Computed values

lithium aluminum silicide (Li₁₂Al₃Si₄) (space group I4̄3d) by GGA-PBEsol => E_form -0.16 eV/atom
Sc4Ir7As6 (space group Im-3m) by Meep, on r2SCAN => extinction ratio of the wire grid at 365 nm 45.8 dB, wire grid polarizer transmission (365 nm) 61 %
Ga₂Al₄Sb₃As₃ (space group I4̄2d) by r2SCAN+rVV10 => volumetric mass density 4.52 g/cm^3, ΔE vs. competing phases 43 meV atom⁻¹, cohesion energy 3.59 eV/atom
tantalum(IV) oxide (space group C2/m), start: HSE06 by G0W0 from HSE06 with spin-orbit coupling => classification margin from one-shot GW 1.32 eV, signed inversion gap at the G0W0 level (negative when bands are inverted) 1.32 eV
Zn₄As₈O₇ (space group P3) by TASK => calculated bandgap energy 1.91 eV
Nd4Cd15S21 (space group P31m) by r²SCAN => E_form -1.17 eV/atom
strontium molybdate(VI) (space group P2₁/c), temperature: 300 by r2SCAN+U => c-axis lattice thermal conductivity at 300 K from the Boltzmann transport equation with r2SCAN+U 1.28 W m⁻¹ K⁻¹; vs lab value: SrMoO4 (scheelite, I41/a): thermal conductivity = 0.041 W/(cm K) (single crystal, along c)
Ba₆HfTe₄S₆ (space group P3̄), (101̄0) surface plane by r2SCAN+rVV10 => surface energy per unit area 0.39 J m⁻²
alpha-PbO (space group P4/nmm) by HSE06 with spin-orbit coupling where it matters, at 300 K => HSE06 hole DOS mass 3.31 mₑ
calcium magnesium sulfide (Ca₄MgS₅) (space group Immm) by HSE => calculated bandgap energy 3.53 eV
Ac4As3 (space group Pm-3m) by anisotropic Eliashberg theory in r2SCAN => Tc (anisotropic Eliashberg, r2SCAN) 0.0 K
rhenium silver boride (Re₂AgB₃) (space group P3̄m1) by r2SCAN+rVV10 => E_form -0.30 eV/atom
KInSb3P (space group Pnma) by HSE => calculated direct band gap 0.16 eV
PoTe (space group Fm3̄m) by r2SCAN+rVV10 => volumetric mass density 8.18 g/cm^3, ΔE vs. competing phases 35 meV atom⁻¹, cohesion energy 2.45 eV/atom, electronic density of states at the Fermi level N(EF) 0.55 per eV per atom
La-Y compound La₂Y (space group P6₃/mmc) by PBEsol with the coupling to phonons => Sommerfeld coefficient 31.16 mJ/(mol K²)
tantalum iridium germanide (TaIrGe) (space group F4̄3m) by r2SCAN+rVV10 => mean atomic volume 17.7 Å3/atom